Computed values

## tetragonal GeSi₄ in P4₁2₁2
r²SCAN+rVV10 results
density ρ: 2.93 g/cm^3
E_compound − E_competing phases: 52 meV per atom
energy of cohesion: 4.61 eV atom⁻¹

## triclinic Cs₃CuTi₂O₆ in P1
r²SCAN results
density ρ: 3.87 g/cm^3
E_compound − E_competing phases: 57 meV per atom
energy of cohesion: 5.10 eV atom⁻¹

## trigonal Pd₈InB in P-31m
r²SCAN results
density ρ: 11.06 g/cm^3
E_compound − E_competing phases: -11 meV per atom
energy of cohesion: 4.49 eV atom⁻¹
Fermi-level density of states: 0.31 per eV per atom

## orthorhombic CsLiI₂ in Cmc2₁
r²SCAN+rVV10 results
density ρ: 4.15 g/cm^3
E_compound − E_competing phases: 0 meV per atom
energy of cohesion: 2.91 eV atom⁻¹

## Bi2Si4O11 in P2/c
r²SCAN results
density ρ: 4.32 g/cm^3
E_compound − E_competing phases: 97 meV per atom
energy of cohesion: 5.66 eV atom⁻¹

## hexagonal Na₂O₂ in P-62m
r²SCAN+rVV10 results
density ρ: 2.71 g/cm^3
E_compound − E_competing phases: -76 meV per atom
energy of cohesion: 3.23 eV atom⁻¹
observed: density = 2.6 g/cm³ (hexagonal)

## Ag16In16TeSe16S15 in P2
HSEsol results
density ρ: 5.49 g/cm^3
E_compound − E_competing phases: 5 meV per atom

## RbUO3 in Pm-3m
r²SCAN results
density ρ: 7.59 g/cm^3
E_compound − E_competing phases: -62 meV per atom
energy of cohesion: 6.13 eV atom⁻¹

## gamma''-NbNi₃
r²SCAN results
density ρ: 9.26 g/cm^3
E_compound − E_competing phases: 7 meV per atom
energy of cohesion: 5.37 eV atom⁻¹
Fermi-level density of states: 0.38 per eV per atom

## trigonal Pd₂Nb₅Mo₂N₆ in P3m1
r²SCAN+rVV10 results
density ρ: 9.09 g/cm^3
E_compound − E_competing phases: 48 meV per atom
energy of cohesion: 6.57 eV atom⁻¹
Fermi-level density of states: 0.31 per eV per atom

## α-LiAlO2 in R-3m
r²SCAN results
density ρ: 3.42 g/cm^3
E_compound − E_competing phases: -82 meV per atom
energy of cohesion: 5.68 eV atom⁻¹
observed: density = 3.4 g/cm³ (α, theoretical density)

## trigonal Ca₂Tl₃InN in P3m1
r²SCAN+rVV10 results
density ρ: 7.94 g/cm^3
energy of cohesion: 3.17 eV atom⁻¹
Fermi-level density of states: 0.32 per eV per atom

## trigonal K₈Sc₉Zr₁₈O₁₈N₁₈ in P3m1
r²SCAN results
density ρ: 5.18 g/cm^3
E_compound − E_competing phases: 33 meV per atom
energy of cohesion: 6.47 eV atom⁻¹
Fermi-level density of states: 0.06 per eV per atom

## monoclinic MgSc₇In₈Te₁₆ in C2/m
r²SCAN results
density ρ: 5.61 g/cm^3
E_compound − E_competing phases: 33 meV per atom
energy of cohesion: 3.63 eV atom⁻¹
Fermi-level density of states: 0.07 per eV per atom

## tetragonal GeTe₂ in I-42d
r²SCAN+rVV10 results
density ρ: 5.36 g/cm^3
E_compound − E_competing phases: 25 meV per atom
energy of cohesion: 3.04 eV atom⁻¹

## triclinic Cs₂AuTi₉N₁₂ in P-1
r²SCAN results
density ρ: 4.52 g/cm^3
energy of cohesion: 5.84 eV atom⁻¹
Fermi-level density of states: 0.25 per eV per atom

## 2H-Ge
r²SCAN results
density ρ: 5.28 g/cm^3
E_compound − E_competing phases: 16 meV per atom
energy of cohesion: 3.86 eV atom⁻¹
observed: Ge (Fd-3m): density = 5.33 g/cm³ (300 K, intrinsic), cohesive energy = 372 kJ/mol (0 K)

## Mg3Ga6As8 in P-42m
r²SCAN results
density ρ: 4.62 g/cm^3
E_compound − E_competing phases: 111 meV per atom
energy of cohesion: 3.10 eV atom⁻¹

## monoclinic Rh₂SnTe in P2₁/m
r²SCAN+rVV10 results
density ρ: 10.07 g/cm^3
E_compound − E_competing phases: 39 meV per atom
energy of cohesion: 4.85 eV atom⁻¹
Fermi-level density of states: 0.50 per eV per atom

## Al2(AsO4)(PO4) in P3221
r²SCAN results
density ρ: 2.98 g/cm^3
E_compound − E_competing phases: 2 meV per atom
energy of cohesion: 5.53 eV atom⁻¹

## CaIr in P63/mmc
r²SCAN results
density ρ: 7.96 g/cm^3
E_compound − E_competing phases: 17 meV per atom
energy of cohesion: 5.05 eV atom⁻¹
Fermi-level density of states: 0.26 per eV per atom

## monoclinic Ca₂Sc₅O₉ in C2/m
r²SCAN results
density ρ: 3.96 g/cm^3
E_compound − E_competing phases: 5 meV per atom
energy of cohesion: 6.74 eV atom⁻¹
Fermi-level density of states: 0.08 per eV per atom

## monoclinic Cs₂AsTe₃ in P2₁/c
r²SCAN+rVV10 results
density ρ: 4.76 g/cm^3
E_compound − E_competing phases: 3 meV per atom
energy of cohesion: 2.79 eV atom⁻¹

## cubic BaSrBi₆ in Fm-3m
r²SCAN+rVV10 results
density ρ: 9.42 g/cm^3
E_compound − E_competing phases: 48 meV per atom
energy of cohesion: 2.94 eV atom⁻¹
Fermi-level density of states: 0.50 per eV per atom